First-principles data

- baddeleyite-type hafnia, nitrogen-for-oxygen substitution next to a nitrogen-for-oxygen substitution, charge +3, spin 1/2, on the O site with 3 Hf at a mean 2.08 Å and the O site with 3 Hf at a mean 2.08 Å, about C1 symmetry, nucleus: O with 4 Hf at 2.09 to 2.35 Å, 2.71 Å from the atom with the most spin: hybrid DFT (HSE06) isotropic ¹⁷O HFCC -3.99 MHz, anisotropic ¹⁷O hyperfine coupling constant b (A∥ = a + 2b) -1.55 MHz, nuclear quadrupole coupling constant of ¹⁷O 0.68 MHz, η 0.82, net unpaired spin inside the atomic Voronoi polyhedron 0.009 electrons, site-projected net spin of p character (PAW sphere) 0.006 electrons
- Rh₂CaGe₂ (space group I4/mmm), r2SCAN-relaxed structure: PBEsol + Boltzmann transport with a constant relaxation time (remark: the same calculation in r2SCAN missed its lab check on Hall coefficients for a constant mean free path; the mean Hall coefficient's sign depends on the scattering that is assumed) normal Hall coefficient at 295 K (low field along a, negative for n-type conduction) 3.99 ×10⁻¹⁰ m³/C, low-field ordinary Hall coeff. (295 K, B ∥ c, n-type negative) -0.978 ×10⁻¹⁰ m³/C, orientationally averaged weak-field ordinary Hall coefficient at 295 K 2.33 ×10⁻¹⁰ m³/C
- a-InGaZnO₄ at a low density of 5.53 g/cm³, Zn atom (bonded to 4 O; 3.62 Å from the defect) at an O vacancy (charge 0; the missing O was bonded to 1 In, 1 Ga and 2 Zn; nearest metals In at 1.9 Å, Zn at 2.0 Å, Zn at 2.2 Å, Ga at 2.3 Å and Zn at 3.6 Å): LAK on r2SCAN geometries (remark: such values missed their lab check; a learned potential made the glass) C_Q (e²qQ/h) of ⁶⁷Zn 21.7 MHz
- bare W(110), ordered monolayer of the alkyne C6H10 (R-C≡CH → RCC* + ½ H2, R = butyl), 4.04 molecules per nm², 2 per cell: optB88-vdW on rev-vdW-DF2 geometries (remark: not checked against measurements) monolayer formation energy per molecule from the uncoated substrate and the vapor (negative values favorable) -3.86 eV
- gas-phase reaction Si3H8 + HF → SiH(SiH3)2F + H2: transition-state theory on ωB97M-V//PBE0-D3(BJ) (remark: not checked against measurements; the barrier from the reactants' complex may be much higher) log10 k_eff (s⁻¹) per molecule at 100 Pa co-reactant pressure and 200 °C -11.3, log10 k_eff (s⁻¹) per molecule at 100 Pa co-reactant pressure and 300 °C -8.8, log10 k_eff (s⁻¹) per molecule at 100 Pa co-reactant pressure and 400 °C -7.0
- ReO₂F₂ + F⁻ channel of DEA to gaseous ReO₂F₃: ωB97M-V//ωB97X-D3(BJ) (remark: not checked against measurements) reaction threshold energy from thermochemistry at 0 K 0.65 eV
- fcc-Au₀.₅Pd₀.₅ random alloy: DFT (r2SCAN) unit cell parameter a 4.016 Å, average Au-Au bond length 2.864 Å, mean first-neighbor Au-Pd distance 2.836 Å, average Pd-Pd bond length 2.824 Å
- amorphous gallium zinc oxide with an atomic Ga:Zn ratio of 1:1, O atom (bonded to 2 Ga and 1 Zn at 1.87 to 1.99 Å), quenched, defect-free, sample ID 1: LAK on r2SCAN geometries (remark: such values missed their lab check; a learned potential made the glass) NQCC C_Q for ¹⁷O -4.74 MHz
- the reaction CH2NH* → CH2* + NH* on N-terminated ε-TaN(10-11): optB88-vdW//rev-vdW-DF2 (remark: not checked against measurements) ΔE_r (each adsorbed species calculated separately) -0.76 eV
- OSG network (SiCOH) of composition Si₂₂C₂₂O₃₃H₆₆ with as many CH3 groups as silicon atoms, reaction Si-CH3 + H2O → Si-OH + CH4 of one molecule with one Si-CH3 bond, for one representative 1.84 Å Si–C bond, attacked Si coordinated by 3 O and 1 C, leaving C by 3 H and 1 Si, at 109°, 112° and 112° to the breaking bond: PBE0-D3(BJ) on r2SCAN+rVV10 geometries (remark: barely checked against measurements; the glass is a bond-switching model; probably about 0.2 eV too low, to judge by coupled cluster on molecules) transition-state energy relative to the gas-phase molecule and pristine glass 1.90 eV, activation barrier ΔE‡ referenced to the molecule's most stable precursor state at the bond 2.12 eV
- a-In₂O₃, In atom (bonded to 6 O; to 5 O without the defect; 3.84 Å from the defect) at an O vacancy (charge +2; the missing O was bonded to 4 In; nearest metals In at 2.2 Å, In at 2.3 Å, In at 2.3 Å, In at 2.7 Å and In at 3.6 Å): LAK on r2SCAN geometries (remark: such values missed their lab check, which had only other elements; a learned potential made the glass; includes a lasting rearrangement of the glass; the sign means little, as η is near 1) QCC C_Q for In-115 -189 MHz
- bare Mo(110) slab, bis(cyclopentadienyl)dihydridomolybdenum adsorbed on a full inhibitor layer of butanethiol (bound by BuSH → C4H9S* + ½ H2; 5.9 per nm²), surface cell area 1.54 nm²: rev-vdW-DF2//r2SCAN+rVV10 (remark: not checked against measurements) non-dissociative adsorption energy (negative if bound) -0.35 eV
- OH-terminated amorphous SiO₂ (4.1 OH nm⁻²), reaction [C4H9O3P]H* + Ru(EtCp)(dmpd) → [C4H9O3P]Ru(EtCp)* + Hdmpd (Ru(EtCp)(dmpd) = (2,4-dimethylpentadienyl)(ethylcyclopentadienyl)ruthenium) at a full inhibitor layer of butylphosphonic acid (bound by BuPO3H2 + OH* → PC4H10O3* + H2O; 3.4 per nm²), less one molecule per cell,, surface cell area 1.45 nm², p = 10 Pa: transition-state theory on optB88-vdW//r2SCAN+rVV10 (remark: not checked against measurements; one patch of a glass that a learned potential made; the slab has a lower form; with estimated vibrations) Arrhenius activation energy for desorption of the gaseous product at 250 °C 1.90 eV, lg(k_des/s⁻¹) for gaseous product desorption, T = 250 °C 1.3
- zincblende gallium antimonide (space group F-43m), germanium-for-antimony substitution: hybrid DFT (HSE06) (remark: not checked against measurements) highest thermodynamically stable charge state 0.00 e, lowest stable charge state q -1 e
- gaseous InMe(CF3), name: methyl(trifluoromethyl)indium: ωB97X-D3(BJ) stockholder (Hirshfeld) charge on In 0.44 e, Hirshfeld fragment charge of the CH3 ligand -0.15 e, total Hirshfeld charge of the CF₃ fragment -0.29 e, Hirshfeld spin population on the In atom 0.68, Hirshfeld spin population ρ_s(CH₃) 0.18, spin population on CF₃ (Hirshfeld) 0.14
- GaAs(110) (clean surface), C atom (in C2H5Zn; bonded to 2 H, C and Zn) of reacted ZnEt2 (split into C2H5Zn (on As) and C2H5 (on Ga)), coverage 0.74 × 10¹⁴ cm⁻²: HSE06 ΔSCF on r2SCAN+rVV10 geometries (remark: its lab check passed, but had no case like this; other products may be lower) C 1s BE (vs. E_vac of the adsorbate-free surface, one-point calibration to experiment) 288.61 eV
- atomic F on Zn-precovered Ru(0001) (13.8 Zn/nm²), supercell area of 1.02 nm²: rev-vdW-DF2 (remark: this method missed its lab check on clean surfaces; the surface itself rearranges) adsorption energy (negative values indicate binding) -4.73 eV, change in adsorbate binding energy from the clean surface (positive = weakened, negative = strengthened) -0.45 eV
- bare Cu(100), ordered monolayer of the thiol C8H18S (R-SH → RS* + ½ H2, R = octyl), 4.51 molecules per nm², 2 per cell: r2SCAN+rVV10 on rev-vdW-DF2 geometries (remark: not checked against measurements; without the metal adatoms that real thiolates bind) monolayer formation energy per molecule from the uncoated substrate and the vapor (negative values favorable) -2.30 eV
- SiH₂I₂/O-terminated TiN(111), the O filling every site of the would-be next N layer, 1.08 intact molecules per nm²: r2SCAN+rVV10 (remark: an idealized termination) closest nonbonded contact between adsorbate I and surface Ti 4.19 Å, largest adsorption-induced change in I-Si bond length 0.003 Å, largest adsorption-induced change in Si-H bond length 0.002 Å
- W₂C (ditungsten carbide) (space group P-31m), nickel interstitial: PBEsol on r2SCAN geometries (remark: not checked against measurements) dissolution energy of Ni, referenced to bulk Ni 2.29 eV
- gas-phase reaction GaCl2(OiPr) → GaCl(OiPr) + Cl: a collision-limit estimate on ωB97M-V//PBE0-D3(BJ) (remark: not checked against measurements) log10(k∞,max/s⁻¹) at 200 °C -28.5, log10(k∞,max/s⁻¹) at 300 °C -20.6, log10(k∞,max/s⁻¹) at 400 °C -15.1
- ZrCu4Ag (space group F-43m), r2SCAN structure: hybrid DFT (HSE06) average carrier speed at the Fermi level 4.98 ×10⁵ m/s
- amorphous Al2O3 with 7.2 OH per nm², reaction [C5H7O2]* + AlMe2(OiPr) → Me* + [C5H7O2]AlMe(OiPr)* (AlMe2(OiPr) = isopropoxodimethylaluminium) at a full inhibitor layer of acetylacetone (enol) (bound by Hacac + OH* → C5H7O2* + H2O; 3.6 per nm²), 1.11 nm² cell: r2SCAN+rVV10 (remark: an unconfirmed saddle; one patch of a glass that a learned potential made; the slab has a lower form) shorter of the two reacting Al-O distances at the TS 2.04 Å, reacting Al-O distance at the transition state (longer of two) 2.16 Å, shorter of the two reacting C-Al distances at the TS 2.08 Å, reacting C-Al distance at the transition state (longer of two) 2.39 Å
- Cr on W's site beside a vacancy of Se in free-standing monolayer 2H-WSe2: dielectric-dependent range-separated hybrid r2SCAN (remark: such values missed their lab check) (1-/2-) thermodynamic transition level above the valence band edge 2.70 eV, (1-/2-) thermodynamic transition level below the conduction band edge -0.12 eV, defect level ε(-1/-2) with respect to the vacuum level -3.07 eV